Within DFT (r2SCAN), a neutral Si vacancy (site 2 of 4) in GeSi4C (P3m1) (24-atom cell) is found to have a largest shift of a host atom of 0.240 Å.
Within DFT (r2SCAN), the (010) surface of PbCd4S5 (C2/m) (5.8 Å film) is found to have a surface energy of 0.80 J/m².
Cu<sub>3</sub>Sn (P6<sub>3</sub>/mmc) was studied in DFT (r2SCAN), where its formation energy equals 0.02 eV per atom. When Cu3Sn (phase not stated) is measured, the formation enthalpy is -8 kcal/mol (298 K).
Within DFT-PBE, GeSiC (C2/m) is found to have a lattice constant a of 11.42 Å, a lattice constant b of 3.436 Å, a lattice constant c of 4.972 Å and a β of the conventional cell of 115.6 °.
The (110) surface of LiCdPtSn (F-43m) (4.6 Å thick layer) was studied in DFT-PBEsol, where its work function equals 4.20 eV.
A neutral C monovacancy (V<sub>C</sub>) (next to 3 C and 1 Si) in SiC<sub>3</sub> (R3m) (Si-rich limit, 28-atom supercell under -0.75% (0001) biaxial strain ({111} of the parent cubic lattice)) was studied in TPSS (remark: doubtful: it includes the strain energy of another functional's geometry), where its formation energy equals 3.00 eV.
Within DFT (LDA), the (001) surface of ordered NiGe<sub>0.5</sub>Si<sub>0.5</sub> (P2<sub>1</sub>/m) (5.8 Å thick layer) is found to have a work function of 4.47 eV.
CdTe was studied in PBEsol+D3(BJ), where its Poisson's ratio (Hill average) equals 0.376, its longitudinal speed of sound in a polycrystal equals 3.239 km/s, its transverse speed of sound in a polycrystal equals 1.444 km/s and its elastic Debye temperature equals 150.4 K. When it is measured, the Poisson's ratio is 0.41 (zincblende), the longitudinal speed of sound is 3.08 km/s, the transverse speed of sound is 1.7 km/s (zincblende, 300 K) and the Debye temperature is 160 K (calorimetric, limit T to 0 K).
Se substituting for S (next to 3 Hf) in HfZrS4 (P-3m1) (1 in 16) was studied in AM05 (remark: doubtful: it includes the strain energy of another functional's geometry), where its substitution energy equals 0.30 eV.
Within DFT (r2SCAN), the (11-20) surface of ordered Ga<sub>0.8</sub>Al<sub>0.2</sub>P (R3m) (7.7 Å thick layer) (remark: doubtful: it includes the strain energy of another functional's geometry) is found to have a surface energy of 0.93 J/m².
The (110) surface of rocksalt BaTe (Fm-3m) (9.8 Å thick layer) was studied in HSEsol, where its ionization energy equals 4.55 eV. When BaTe (cubic, Fm-3m) is measured, the ionisation energy is 4.8 eV (298 K, photoelectric threshold).
Within DFT (r2SCAN), the (11-20) surface of anti-CdCl2-type Cs<sub>2</sub>O (R-3m) (10.3 Å thick layer) is found to have a mean distance to the nearest neighbour of 2.695 Å, a distance between the film's outermost nuclei of 8.650 Å and a shortest distance between two atoms of 2.584 Å.